Simulation summary

When the Si-P complex formed by replacing two Cu atoms with one Si and one P in copper [Fm3̄m] (supercell of 108 sites, pair distance 4.40 Å, ideal sites 4.37 Å apart, 2 shared host neighbours) is calculated with DFT-r2SCAN (remark: this method missed its lab check on indium's pairs in Cu and Ag), the pair binding energy (positive when binding is favorable) is -0.018 eV. We ran PBEsol on rescaled r²SCAN geometries on the pair of off-center substitutional F atoms on Al sites in aluminium [Fm3̄m] (108-site supercell, 2.27 Å apart, on lattice sites 2.82 Å apart, sharing no host neighbours, each F beside 2 Al) (remark: the same calculation in r2SCAN missed its lab check on indium's pairs in Cu and Ag; takes r2SCAN's k-mesh correction, which is too large for this functional; may include binding to the vacancy beside F; the interaction reaches far, so further shells and periodic images may matter) and found that its pair binding energy (positive when binding is favorable) is 0.946 eV. When single Fe atom on freestanding 1H-MoTe₂ monolayer with one Te vacancy in the top Te layer is calculated with RPBE on r²SCAN+rVV10 geometries (remark: the same calculation in r2SCAN+rVV10 missed its lab check), the binding energy at the most stable site, relative to the free atom (positive = bound) is 3.50 eV, the transition-state energy for penetration relative to the free atom is -0.76 eV, the most favourable site energy, adatom on the perfect sheet taken as zero is -2.52 eV and the transition-state energy of through-layer migration, adatom on the pristine layer as reference is 0.22 eV. We ran rev-vdW-DF2 on r²SCAN+rVV10 geometries on one Au adatom on free-standing monolayer 1H-MoS₂ with a 21.8° pentagon-heptagon tilt boundary containing S-S bonds (remark: the same calculation in r2SCAN+rVV10 missed its lab check) and found that its binding energy at the most stable site, relative to the free atom (positive = bound) is 1.60 eV, its transition-state energy for penetration relative to the free atom is -0.40 eV, its most favourable site energy, adatom on the perfect sheet taken as zero is -0.71 eV and its transition-state energy of through-layer migration, adatom on the pristine layer as reference is 0.50 eV. When single Na adatom on a free-standing pristine hexagonal SiO₂ bilayer is calculated with r²SCAN+rVV10 (remark: this method missed its lab check), the binding energy at the most stable site, relative to the free atom (positive = bound) is 0.21 eV, the transition-state energy for penetration relative to the free atom is 0.49 eV, the energy at the most stable site relative to bulk Na is 0.92 eV and the energy relative to bulk Na at the transition state for passing through is 1.62 eV. We ran PBEsol on rescaled r²SCAN geometries on the complex formed by two interstitial nitrogen atoms in iridium [Fm3̄m] (supercell: 108 sites, separation: 2.21 Å, shared host neighbors: 2, Ir neighbors of each N: 4) (remark: not checked against measurements; the interaction reaches far, so further shells and periodic images may matter) and found that its pair binding energy (positive when binding is favorable) is -0.444 eV. We ran RPBE on rescaled r²SCAN geometries on a pair of Al atoms, each substituting for Ru, in elemental ruthenium [P6₃/mmc] (supercell of 96 sites, pair distance 2.79 Å, ideal sites 2.71 Å apart, 4 shared host neighbours) (remark: the same calculation in r2SCAN missed its lab check on indium's pairs in Cu and Ag; the interaction reaches far, so further shells and periodic images may matter; may not be converged with the k-mesh) and found that its pair binding energy (positive when binding is favorable) is -0.054 eV. When one Mo atom on suspended single-layer 1T-HfS₂ with a closest-spaced pair of V_S, one per face is calculated with HSE06+rVV10 on r²SCAN+rVV10 geometries (remark: the same calculation in r2SCAN+rVV10 missed its lab check; may not be converged), the binding energy at the most stable site, relative to the free atom (positive = bound) is 4.17 eV, the transition-state energy for penetration relative to the free atom is -2.48 eV, the most favourable site energy, adatom on the perfect sheet taken as zero is -1.11 eV and the transition-state energy of through-layer migration, adatom on the pristine layer as reference is 0.58 eV. We ran HSE06-D3(BJ) on r²SCAN+rVV10 geometries on one S atom on free-standing pristine hexagonal bilayer SiO2 (remark: barely checked against measurements) and found that its binding energy at the most stable site (relative to the free atom, positive if bound) is 0.12 eV. We ran r²SCAN+rVV10 on an isolated Mn atom on unsupported graphene with a tetravacancy centred on one C site, its three neighbours also missing (remark: this method missed its lab check) and found that its binding energy at the most stable site, relative to the free atom (positive = bound) is 3.57 eV, its energy at the most stable site relative to bulk Mn is -0.12 eV and its most favourable site energy, adatom on the perfect sheet taken as zero is -3.16 eV. When an Ru adatom on suspended graphene with a double vacancy in which 4 of the edge carbons are substituted by N is calculated with rev-vdW-DF2 on r²SCAN+rVV10 geometries (remark: the same calculation in r2SCAN+rVV10 missed its lab check), the binding energy at the most stable site, relative to the free atom (positive = bound) is 7.29 eV, the transition-state energy for penetration relative to the free atom is -7.20 eV, the most favourable site energy, adatom on the perfect sheet taken as zero is -5.47 eV and the transition-state energy of through-layer migration, adatom on the pristine layer as reference is -5.38 eV. We ran rev-vdW-DF2 on r²SCAN+rVV10 geometries on one Cd atom on substrate-free graphene with a hexagonal six-atom vacancy whose 6 undercoordinated edge atoms are exchanged for O (remark: the same calculation in r2SCAN+rVV10 missed its lab check) and found that its binding energy at the most stable site, relative to the free atom (positive = bound) is 0.15 eV, its transition-state energy for penetration relative to the free atom is 0.60 eV, its most favourable site energy, adatom on the perfect sheet taken as zero is -0.01 eV and its transition-state energy of through-layer migration, adatom on the pristine layer as reference is 0.74 eV. When one Cu adatom on free-standing monolayer 1H-MoS₂ with one Mo replaced by Nb is calculated with HSE06+rVV10 on r²SCAN+rVV10 geometries (remark: the same calculation in r2SCAN+rVV10 missed its lab check), the binding energy at the most stable site, relative to the free atom (positive = bound) is 3.30 eV, the transition-state energy for penetration relative to the free atom is 1.72 eV, the most favourable site energy, adatom on the perfect sheet taken as zero is -1.93 eV and the transition-state energy of through-layer migration, adatom on the pristine layer as reference is 3.09 eV. When the Ti_Mo-H_i pair in molybdenum [Im3̄m] (cell with 108 lattice sites, defect–defect distance 1.83 Å, 2 bridging host atoms, H 3-fold coordinated to Mo) is calculated with PBEsol on rescaled r²SCAN geometries (remark: not checked against measurements), the pair binding energy (positive when binding is favorable) is 0.224 eV. We ran DFT-r2SCAN on the Al_Rh-C_i pair in elemental rhodium [Fm3̄m] (supercell of 108 sites, pair distance 4.27 Å, 1 shared host neighbour, C with 6 neighbouring Rh) (remark: not checked against measurements) and found that its pair binding energy (positive when binding is favorable) is 0.050 eV. We ran RPBE on r²SCAN+rVV10 geometries on one Ga atom on free-standing monolayer h-BN with a single B vacancy (remark: the same calculation in r2SCAN+rVV10 missed its lab check) and found that its binding energy at the most stable site, relative to the free atom (positive = bound) is 7.73 eV, its transition-state energy for penetration relative to the free atom is -7.01 eV, its most favourable site energy, adatom on the perfect sheet taken as zero is -7.81 eV and its transition-state energy of through-layer migration, adatom on the pristine layer as reference is -7.09 eV. When single Ti atom on suspended 1H-MoS₂ monolayer with a nearest opposite-face pair of S vacancies at 2% biaxial tension is calculated with HSE06+rVV10 on r²SCAN+rVV10 geometries (remark: the same calculation in r2SCAN+rVV10 missed its lab check), the binding energy at the most stable site, relative to the free atom (positive = bound) is 5.15 eV, the transition-state energy for penetration relative to the free atom is -2.45 eV, the most favourable site energy, adatom on the perfect sheet taken as zero is -2.60 eV and the transition-state energy of through-layer migration, adatom on the pristine layer as reference is 0.10 eV. We ran r²SCAN+rVV10 on one Co atom on free-standing single-layer h-BN with one missing B atom, under 2% biaxial tensile strain (remark: this method missed its lab check) and found that its binding energy at the most stable site, relative to the free atom (positive = bound) is 8.26 eV, its transition-state energy for penetration relative to the free atom is -8.13 eV, its energy at the most stable site relative to bulk Co is -3.36 eV, its energy relative to bulk Co at the transition state for passing through is -3.23 eV, its most favourable site energy, adatom on the perfect sheet taken as zero is -7.43 eV and its transition-state energy of through-layer migration, adatom on the pristine layer as reference is -7.29 eV. When single Fe atom on freestanding pristine monolayer 1H-MoSe₂ is calculated with rev-vdW-DF2 on r²SCAN+rVV10 geometries (remark: the same calculation in r2SCAN+rVV10 missed its lab check), the binding energy at the most stable site, relative to the free atom (positive = bound) is 1.86 eV and the transition-state energy for penetration relative to the free atom is -1.15 eV. When a single Re atom on unsupported graphene with a 5-7-7-5 Stone-Wales defect is calculated with r²SCAN+rVV10 (remark: this method missed its lab check; a second code binds it more weakly), the binding energy at the most stable site, relative to the free atom (positive = bound) is 2.88 eV and the transition-state energy for penetration relative to the free atom is 0.46 eV. When Zn single atom + V_Se(top) + V_Se(bottom), same column, in free-standing 1H-WSe₂ monolayer is calculated with rev-vdW-DF2 on r²SCAN+rVV10 geometries (remark: the same calculation in r2SCAN+rVV10 missed its lab check), the binding energy at the most stable site, relative to the free atom (positive = bound) is -0.16 eV, the transition-state energy for penetration relative to the free atom is 2.06 eV, the most favourable site energy, adatom on the perfect sheet taken as zero is 0.30 eV and the transition-state energy of through-layer migration, adatom on the pristine layer as reference is 2.20 eV. When one Ga atom on free-standing pristine monolayer GaSe is calculated with r²SCAN+rVV10 (remark: this method missed its lab check; may not be converged), the binding energy at the most stable site, relative to the free atom (positive = bound) is 0.78 eV, the transition-state energy for penetration relative to the free atom is 0.69 eV, the energy at the most stable site relative to bulk Ga is 2.25 eV and the energy relative to bulk Ga at the transition state for passing through is 3.72 eV. We ran RPBE on r²SCAN+rVV10 geometries on one Rh atom on free-standing graphene with a divacancy whose 4 rim atoms are replaced by N (remark: the same calculation in r2SCAN+rVV10 missed its lab check) and found that its binding energy at the most stable site, relative to the free atom (positive = bound) is 6.04 eV and its most favourable site energy, adatom on the perfect sheet taken as zero is -5.13 eV. We ran r²SCAN+rVV10 on one Ta atom on a free-standing 1H-MoSe₂ sheet missing one complete MoSe_6 trigonal prism (remark: this method missed its lab check; includes a lasting relaxation of the sheet; the empty opening is metastable) and found that its binding energy at the most stable site, relative to the free atom (positive = bound) is 9.83 eV, its transition-state energy for penetration relative to the free atom is -8.83 eV, its energy at the most stable site relative to bulk Ta is -1.52 eV, its energy relative to bulk Ta at the transition state for passing through is -0.52 eV, its most favourable site energy, adatom on the perfect sheet taken as zero is -7.31 eV and its transition-state energy of through-layer migration, adatom on the pristine layer as reference is -6.31 eV. We ran r²SCAN+rVV10 on Mg adatom on a free-standing GaSe monolayer containing a single top-layer Se vacancy (remark: this method missed its lab check) and found that its binding energy at the most stable site, relative to the free atom (positive = bound) is 2.22 eV, its transition-state energy for penetration relative to the free atom is -0.24 eV, its energy at the most stable site relative to bulk Mg is -0.41 eV, its energy relative to bulk Mg at the transition state for passing through is 1.57 eV, its most favourable site energy, adatom on the perfect sheet taken as zero is -2.09 eV and its transition-state energy of through-layer migration, adatom on the pristine layer as reference is -0.11 eV. We ran RPBE on r²SCAN+rVV10 geometries on single Mo atom on freestanding 1H-MoSe₂ monolayer with one Se vacancy in the top Se layer (remark: the same calculation in r2SCAN+rVV10 missed its lab check) and found that its binding energy at the most stable site, relative to the free atom (positive = bound) is 3.22 eV and its most favourable site energy, adatom on the perfect sheet taken as zero is -2.75 eV. We ran rev-vdW-DF2 on r²SCAN+rVV10 geometries on single Cs atom on free-standing monolayer 1H-WSe₂ with a single W vacancy (remark: the same calculation in r2SCAN+rVV10 missed its lab check) and found that its binding energy at the most stable site, relative to the free atom (positive = bound) is 2.74 eV, its transition-state energy for penetration relative to the free atom is 2.08 eV, its most favourable site energy, adatom on the perfect sheet taken as zero is -1.62 eV and its transition-state energy of through-layer migration, adatom on the pristine layer as reference is 3.20 eV. When an Cr adatom on suspended graphene with a double vacancy in which 4 of the edge carbons are substituted by O is calculated with RPBE on r²SCAN+rVV10 geometries (remark: the same calculation in r2SCAN+rVV10 missed its lab check), the binding energy at the most stable site, relative to the free atom (positive = bound) is 0.99 eV and the most favourable site energy, adatom on the perfect sheet taken as zero is -1.03 eV. We ran RPBE on r²SCAN+rVV10 geometries on an isolated Hf atom on unsupported graphene with a tetravacancy centred on one C site, its three neighbours also missing (remark: the same calculation in r2SCAN+rVV10 missed its lab check) and found that its binding energy at the most stable site, relative to the free atom (positive = bound) is 5.64 eV, its transition-state energy for penetration relative to the free atom is -5.42 eV, its most favourable site energy, adatom on the perfect sheet taken as zero is -4.75 eV and its transition-state energy of through-layer migration, adatom on the pristine layer as reference is -4.53 eV. We ran RPBE on rev-vdW-DF2 geometries on Ag single atom + V_S(top) + V_S(bottom), same column, in free-standing 1H-TaS₂ monolayer (remark: the same calculation in r2SCAN+rVV10 missed its lab check) and found that its binding energy at the most stable site, relative to the free atom (positive = bound) is 2.15 eV, its transition-state energy for penetration relative to the free atom is -0.03 eV, its most favourable site energy, adatom on the perfect sheet taken as zero is -0.80 eV and its transition-state energy of through-layer migration, adatom on the pristine layer as reference is 1.32 eV. We ran r²SCAN+rVV10 on one Zr atom on suspended single-layer 1T-HfS₂ with a closest-spaced pair of V_S, one per face (remark: this method missed its lab check; includes a lasting relaxation of the sheet; a site away from the opening is lower) and found that its binding energy at the most stable site, relative to the free atom (positive = bound) is 5.51 eV, its energy at the most stable site relative to bulk Zr is 0.45 eV and its most favourable site energy, adatom on the perfect sheet taken as zero is -0.73 eV. We ran r²SCAN+rVV10 on single Hf atom on freestanding 1T-HfS₂ monolayer with one S vacancy in the top S layer (remark: this method missed its lab check; a site away from the opening is lower) and found that its binding energy at the most stable site, relative to the free atom (positive = bound) is 5.39 eV, its energy at the most stable site relative to bulk Hf is 1.29 eV and its most favourable site energy, adatom on the perfect sheet taken as zero is -0.62 eV.